DFT results

HSE06 gives interstitial oxygen near the interface between amorphous Al2O3 and the underlying amorphous InGaZn4O7 (0.7 Å into the amorphous Al2O3 from interface 1, bonded to 1 Al + 3 Zn at charge +1, bonded to 1 Al + 1 Ga + 1 Zn at charge -2) (remark: one site in one model; the defect moves or rebonds away from this site; not converged with the cell's size; its depth differs with its charge; this method missed its lab check) an effective correlation energy U (charge 0) of 0.48 eV.